First-principles data

| Crystal | Space group | Case | Method | Remark | Result |
|---|---|---|---|---|---|
| diffusion of O along the Σ11 (113)[1-10] symmetric tilt GB in fcc Ag | - | - | DFT-r2SCAN | this method missed its lab check | migration barrier of the interstitial O (along [1-10]) 0.71 eV; migration barrier of the interstitial O (along [33-2]) 0.78 eV |
| α-cristobalite SiO2(101) with 4.9 single silanols per nm² | - | band of the C-C stretch of CH3 bonded to C (mixed with the rock of CH3 bonded to C; skeletal bend at C bonded to three C and N; the highest in wavenumber of 3 such; 4 modes per cell) at the reacting site after the step O-H* + Mo(NtBu)2(NMe2)2 → O-Mo(NtBu)2(NMe2)* + HNMe2, 1.6 nm² cell | DFT-PBEsol | such values missed their lab check in r2SCAN+rVV10; the product may have lower forms | harmonic wavenumber (intensity-weighted mean) 1197 cm-1 |
| a-In-Zn-O (cation ratio In:Zn = 1:1) | - | Zn atom (bonded to 4 O; 3.87 Å from the defect) at interstitial H (charge +1; as a hydroxyl; nearest metals Zn at 2.5 Å, Zn at 2.5 Å, In at 2.6 Å, Zn at 2.9 Å and Zn at 2.9 Å) | HSE06 on r2SCAN geometries | such values missed their lab check; a learned potential made the glass | quadrupole coupling C_Q of ⁶⁷Zn 26.7 MHz |
| amorphous Ir24Ta36N40 | - | melt-quenched | r2SCAN on PBEsol geometries | its elements have begun to separate, so it may depend on the cell's size; a learned potential made the glass | rough share of the projected density of states at the Fermi level (on Ir) 48 %; rough share of the projected density of states at the Fermi level (on Ta) 44 %; rough share of the projected density of states at the Fermi level (on N) 7 % |
| indium(III) antimonide | F-43m | in shear on (111) along [11-2], other stresses relaxed | DFT-r2SCAN | on a k-mesh that may miss the band edges | calculated band gap (at 0% shear strain) 0.00 eV; calculated band gap (at 1.4% shear strain) 0.00 eV; calculated band gap (at 3.5% shear strain) 0.00 eV; calculated band gap (at 7% shear strain) 0.14 eV; calculated band gap (at 10.5% shear strain) 0.18 eV; calculated band gap (at 14% shear strain) 0.19 eV |
| interstitial H in amorphous In2O3 (in cells of 150 atoms) | - | 150-atom sample no. 6 | DD-PBE0 + transition-state theory with r2SCAN prefactors | a learned potential made the glass; the activation energy is too high, to judge by measurements on In-Ga-Zn oxides | activation energy of the defect's diffusivity (charge +1, 100 to 400 °C) 1.48 eV; log10 of the diffusivity's Arrhenius prefactor in cm²/s (charge +1, 100 to 400 °C) -0.7 |
| reaction Ru(CH2CHCHCH2)(PhEt)* → Ru(CH2CHCHCH)(PhEt)* + H* on Ru(10-15) precovered with 5.9 CO per nm² | - | 1.69 nm² cell, PhEt: ethylbenzene | harmonic transition-state theory on optB88-vdW//rev-vdW-DF2 | the same calculation in rev-vdW-DF2 missed its lab check on clean surfaces' barriers; any barrier to entering the layer is left out; may be too fast, as any rise to the separated fragments isn't counted | log10 of the reaction probability per collision from the gas (300 °C, if the layer doesn't block it) 0.0 |
| one F atom on free-standing monolayer h-BN, Stone–Wales defected | - | the relaxed defect's two sides differ, and one is called the upper, at the transition state for passing through | r2SCAN+rVV10 | bonds of the sheet break open; the atom heals the defect | harmonic wavenumber of the guest with the sheet held still (highest mode) 912 cm-1; harmonic wavenumber of the guest with the sheet held still (2nd highest mode) 460 cm-1; harmonic wavenumber of the guest with the sheet held still (3rd highest mode, negative if imaginary) -213 cm-1 |
| polar orthorhombic Hf0.5Zr0.5O2(001) thin film (space group Pca2_1) with silicon-terminated CoSi2(001) top and bottom electrodes shorted together | - | 8 cation planes thick, ordered alloy, fluorite-type CoSi2 strained to fit the film, abrupt single-domain model, polarization counted from cubic fluorite, with 1/2 H added for each outermost cation at its top interface, polarized toward the top interface | RPBE on r2SCAN+rVV10 geometries | not checked against measurements; the electrode is strained by up to 5.1% | shift of the top interface's electron barrier from the stoichiometric interface's -0.48 eV |
| amorphous 1:3:6 indium-gallium-zinc oxide | - | O atom (bonded to 1 In and 3 Zn; 3.70 Å from the defect) at interstitial H (charge +1; as a hydroxyl; nearest metals Ga at 2.5 Å, Zn at 2.6 Å, In at 3.0 Å, Zn at 3.0 Å and Zn at 3.1 Å) | LAK on r2SCAN geometries | such values missed their lab check; a learned potential made the glass | quadrupole coupling C_Q of ¹⁷O 1.01 MHz |
| the reaction Ir(cod)(Cp)* → Ir(cyclo[CCHCHCHCH])(cod)* + H* on Ir(211) precovered with 5.5 H per nm² | - | 1.82 nm² cell, cod: 1,5-cyclooctadiene | RPBE//rev-vdW-DF2 | the barrier may be far too high, as the path may not begin at the reactant's lowest pose; the clean surface's value is doubtful | energy of the transition state less that on the clean surface, both relative to the gas 1.07 eV |
| metallic rhodium | Fm-3m | atomic N_ads on the (111) face, unreconstructed, with the B step (close-packed, with a triangular microfacet), on the vicinal (332) surface with terraces 12.3 Å wide, one N per 8.0 Å of step, with N at the step, in an hcp hollow, bonded to 1 Rh of the step's edge and 2 Rh of the terrace | DFT-PBEsol | not checked against measurements | energy relative to its best terrace site 0.10 eV |
| RhSi | Pnma | C migration by the interstitial mechanism, at the highest saddle for diffusion in three dimensions, C next to 2 Si and 2 Rh | DFT-r2SCAN | - | shortest C-Si distance 1.77 Å; shortest C-Rh distance 2.12 Å; distance of C from the nearest ideal Si site 1.33 Å; length of C's hop 1.70 Å |
| Pca2_1 HfO2 (010) slab in vacuum (3 cation layers) | - | polar axis c, bare | r2SCAN+rVV10 | this method missed its lab check; it may have no barrier to the lower form; only metastable | change from the bulk in the spacing between cation layers 1 and 2 (counted from the face with the higher vacuum level) -1.0 %; change from the bulk in the spacing between cation layers 2 and 3 (counted from the face with the higher vacuum level) -2.1 % |
| the gas-phase protolysis MoOCl3 + H2O2 → MoO(OOH)Cl2 + HCl | - | - | CCSD(T)//ωB97X-D3(BJ) | the same calculation in ωB97M-V missed its lab check on transition metals' reaction enthalpies | reaction enthalpy at 298 K -21.6 kJ/mol |
| bulk ZnSe (F-43m) in which 3.12% of the zinc sites are occupied by lithium (impurity density 6.9×10²⁰ cm⁻³) | - | periodic array of neutral dopants, at the undoped r2SCAN lattice, no spin-orbit coupling | LAK on r2SCAN geometries | not checked against measurements | Fermi level below the valence band edge 0.135 eV; Fermi level below the conduction band edge 2.509 eV |
| amorphous In-Ga-Zn oxide (In:Ga:Zn = 2:1:2) | - | O atom (bonded to 2 In and 1 Zn; 3.12 Å from the defect) at an O vacancy with one H 3.5 Å away (charge -1; as H on metal; the missing O was bonded to 1 In, 1 Ga and 1 Zn; the metals nearest to the vacant site are Zn at 1.7 Å, In at 1.9 Å, In at 2.4 Å, Zn at 3.3 Å and In at 3.4 Å) | LAK on r2SCAN geometries | such values missed their lab check; a learned potential made the glass; it may ionize in a larger cell; metals trap two of the electrons, and in HSE06 such forms are almost never as stable as charge +1 | quadrupole coupling C_Q of ¹⁷O 2.82 MHz |
| diamond(100)-(2×1), with one H on each dimer atom, after replacing 1.0 H per nm² by Br | - | 1.01 nm² cell | HSE06//r2SCAN+rVV10 | r2SCAN+rVV10 missed its lab check on level shifts | highest occupied level of the slab's upper half (relative to vacuum) -5.34 eV; lowest unoccupied level of the slab's upper half (relative to vacuum) -0.80 eV |
| (0001) face of beta-Si3N4 carrying 6.0 NH2 sites and 6.0 NH sites per nm² | - | band of the Si-N stretch of NH2 bonded to Hf and Si (the lower in wavenumber of 2 such; one mode per cell) at the reacting site after the step N-H* + N-HfCl3* → (N)2HfCl2* + HCl (earlier: HfCl4 binds at N-H and loses Cl as HCl), 1.5 nm² cell | rev-vdW-DF2 | the product may have lower forms | mean length of the stretching bonds 1.794 Å |
| post-reaction complex of the ligand exchange MoO2F2 + BCl3 → MoO2ClF + BCl2F in the gas phase | - | singlet | ωB97X-D3(BJ) | - | Mo-F distance (bond that the reaction breaks) 3.39 Å; Mo-F Mayer bond order (bond that the reaction breaks) 0.00; B-Cl distance (bond that the reaction breaks) 3.31 Å; B-Cl Mayer bond order (bond that the reaction breaks) 0.02; Mo-Cl distance (bond that the reaction forms) 2.25 Å; Mo-Cl Mayer bond order (bond that the reaction forms) 0.98 |
| germanium | - | As_Ge-V_Ge, at the measured lattice, charge -2, spin 1/2, about Cs symmetry, nucleus: Ge with 4 Ge at 2.45 to 2.46 Å, 4.31 Å from the atom with the most spin, mean of 2 alike | PBEsol on HSE06 geometries | probably depends on the cell's size; sensitive to the k-mesh; the isotropic part lacks core polarization | isotropic ⁷³Ge hyperfine coupling a -3.78 MHz; axial ⁷³Ge hyperfine coupling b (A∥ = a + 2b) -0.92 MHz |
| gas-phase dissociation NbO(OH)(OiPr)2 → NbO(OH)(OiPr) + OiPr | - | - | PBE0-D3(BJ)//ωB97X-D3(BJ) | not checked against measurements | bond dissociation energy at 0 K 4.59 eV |
| hydrogen loss from adsorbed CH3C(CH2)NCH (CH3C(CH2)NCH* → CH2C(CH2)NCH* + H*) on the Ni/Si-terminated NiSi(010) slab with bulk axes b < a < c | - | - | rev-vdW-DF2 | this method missed its lab check | activation barrier from the adsorbed reactant 0.97 eV |
| ordered In0.25Al0.75As | P-43m | Ru_i center, an ordered alloy | DFT-HSE06 | a lower state may be missing; less sure for a partly filled d or f shell; this method missed its lab check | transition level above valence band (+2/+1) 0.41 eV; transition level below conduction band (+2/+1) 1.74 eV; transition level above valence band (+1/0) 0.86 eV; transition level below conduction band (+1/0) 1.29 eV |
| the aqueous oxidation of the Ge-Ge bond of GeH2(GeH3)-GeH3 (a cluster model of germanium) by H2O2 | - | 4 further explicit waters, etchant at 1 mol/L, one-step oxidation | ωB97M-V/SMD//B3LYP-D4 | this method missed its lab check; ωB97M-V's barriers for Ge and SiGe are far above those from measured etch rates | Gibbs energy barrier at 25 °C (largest rise from the reactants or any minimum reached first) 166.3 kJ/mol; log10 of the Eyring rate per bond in s⁻¹ (25 °C, 1 mol/L of etchant) -16.3; log10 of the second-order Eyring rate constant per bond in L mol⁻¹ s⁻¹ (25 °C, dilute limit) -16.3 |
| (11-20) 4H-SiC with a nitrided SiO2 dielectric | - | Si atom (bonded to 4 C at 1.88 to 1.91 Å; 4.5 Å from the defect's centre; 6.8 Å into the 4H-SiC from the interface) at interstitial H (charge +1; 4.8 Å into the 4H-SiC from the interface) in a stack | PBEsol ΔSCF on HSE06 geometries | atoms' shifts narrowly missed their lab check; one small model of the interface; the frozen core made Si's shifts 12% too large in test molecules | core-level Si 2p binding-energy shift (relative to the mean line inside the 4H-SiC without the defect) 0.37 eV; initial-state part of the Si 2p shift (relative to the mean line inside the 4H-SiC without the defect) 0.39 eV; final-state (screening) part of the Si 2p shift (relative to the mean line inside the 4H-SiC without the defect) -0.02 eV |
| magnesia | - | Ga_Mg center, charge 0, spin 1/2, about Oh symmetry, nucleus: Mg with 6 O at 2.06 to 2.11 Å, 4.24 Å from the atom with the most spin, mean of 6 alike | DFT-HSE06 | this charge is never the stable one; the isotropic part lacks core polarization | principal ²⁵Mg hyperfine value (smallest in size) -6.72 MHz; principal ²⁵Mg hyperfine value (middle in size) -6.72 MHz; principal ²⁵Mg hyperfine value (largest in size) -7.68 MHz |
| aluminium nitride | - | C_N-O_N, charge -1, spin 1/2, about Cs symmetry, nucleus: Al with 3 N at 1.90 to 1.95 Å and 1 O at 2.02 Å, with the most spin, mean of 2 alike | r2SCAN on HSE06 geometries | this charge is never the stable one; the isotropic part lacks core polarization | isotropic ²⁷Al hyperfine coupling a 206 MHz; axial ²⁷Al hyperfine coupling b (A∥ = a + 2b) 17.7 MHz |
| aqueous reaction Si(OH)3-CH3 + H2O (Si–C cleavage, low-k organosilicate cluster model) | - | 2 further explicit waters, in pure water, direct path with no adduct | ωB97M-V/SMD//B3LYP-D4 | this method missed its lab check; the change with temperature is unreliable | Gibbs energy barrier at 80 °C (largest rise from the reactants or any minimum reached first) 227.3 kJ/mol; log10 of the Eyring rate per bond in s⁻¹ (80 °C, in pure water) -20.8; Gibbs energy barrier at 160 °C (largest rise from the reactants or any minimum reached first) 243.4 kJ/mol; log10 of the Eyring rate per bond in s⁻¹ (160 °C, in pure water) -16.4 |
| Pca2_1 ZrO2 (001) slab in vacuum (6 cation layers) | - | polar axis c, 1×2 cell, with 2 × (OH⁻ added on the positive face and H⁺ added on the negative face), doped with 1 Hf for Zr per 53 Å² cell, dopants in the outermost cation layer at the polarization's negative face | r2SCAN+rVV10 | not checked against measurements; sensitive to the arrangement of H | change on doping in the vacuum-level step (polarization's positive face minus polarization's negative face) -0.01 eV |
| a parallel bilayer of GaSe-type InTe sliding from AbbA BccB to AbbA CaaC stacking | - | sites lettered from the bottom, anions in capitals | DFT (LDA) | the same calculation in r2SCAN+rVV10 missed its lab check | width of a shear domain wall (Frenkel-Kontorova model) 2.99 nm |
| triniobium aluminide | Pm-3n | - | PBEsol on rescaled r2SCAN geometries | not checked against measurements | bulk ballistic conductance per area at 300 K (along [10-1]) 0.994 ×10¹⁵ S/m² |